First-principles data

When the (100) surface of Ag2SnS2Te (Cmc21) (6.1 Å film) is calculated with DFT (PBEsol), the surface formation energy is 0.21 J/m^2. We ran MS0 on a sheet of WMoSSe3 (remark: doubtful) and found that its ionization potential is 5.67 eV. When the point defect Co_Nb in A15 AlNb3 (1 in every 24 substituted) is calculated with GAM, the DOS within ~0.4 eV of E_F is 1.204 states/eV per atom. When the (110) RuV2Ta surface (F-43m) (6.5 Å thin film) is calculated with hybrid DFT (HSE06), the work function φ is 4.72 eV. We ran hybrid DFT (HSE06) on MgCdAgInS4 (Cm) and found that its calculated energy band gap is 1.55 eV. We ran DFT (r2SCAN) on GaZn4Pt5 (P4/mmm) and found that its heat of formation is -0.62 eV/atom. When the (11-20) Hg3CdS2Te2 surface (R3m) (6.6 Å thin film) is calculated with DFT (LDA), the calculated energy band gap is 0.92 eV. When the (010) surface of MgY3Pd2CuAl2 (Amm2) (12.3 Å film) is calculated with hybrid DFT (HSE06), the DOS within ~0.2 eV of E_F is 0.498 states/eV per atom. We ran DFT (r2SCAN) on the (010) In2Hf surface (Cmmm) (6.7 Å thin film) and found that its calculated energy band gap is 0.00 eV. We ran DFT (r2SCAN) on the (010) Sc3AsTe3 surface (P2_1/m) (9.9 Å thin film) and found that its surface formation energy is 0.72 J/m^2. When BiNiTe (Pmn2_1) is calculated with hybrid DFT (HSE06) (remark: doubtful: it includes the strain energy of another functional's geometry), the heat of formation is -0.21 eV/atom. We ran DFT (PBEsol) on Li2PtO3 (C2/m) and found that its G_VRH is 51.15 GPa, its polycrystalline Young's modulus (Hill) is 133.2 GPa, its ν (Hill average) is 0.302, its isotropic aggregate V_P is 4.845 km s⁻¹ and its polycrystalline transverse sound velocity is 2.579 km s⁻¹. We ran OFR2 on MoCrNb (Imma) and found that its DOS within ~0.4 eV of E_F is 1.102 states/eV per atom and its ΔH_mix relative to NbCr2 (Fd-3m) and NbMo2 (Fd-3m) is 30.97 meV atom⁻¹. When the point defect Nb_Se^0 in InNb4Te4Se4 (F-43m) (52-site supercell, all Δμ = 0 relative to the elemental phases) is calculated with PET-OMAD-S (machine-learned potential), the E_form is 4.23 eV. When NiIrGe2Si2 (R-3m) is calculated with DFT (r2SCAN), the DOS within ~0.4 eV of E_F is 0.281 states/eV per atom. We ran r2SCAN+rVV10 on an ultrathin sheet of ZrHfS2Se2 (C2/m) (3-layer) and found that its ionization potential is 6.21 eV.